Calculated properties

Within DFT (r2SCAN), CuCdSi3As5 (P1) is found to have a calculated bandgap of 0.9 eV.

Within hybrid DFT (HSE06), K2NbS3 (C2/m) is found to have a calculated E_g (direct) of 1.90 eV.

LiPd2P (Fm-3m) was studied in DFT (r2SCAN), where its mean atomic volume equals 13 Å^3/atom.

Within LDA against the same mixture, Ti7Ni16Si6 (Fm-3m) (compare: mixture) is found to have a ΔE_LDA vs. competing-phase mixture of 42 meV atom⁻¹.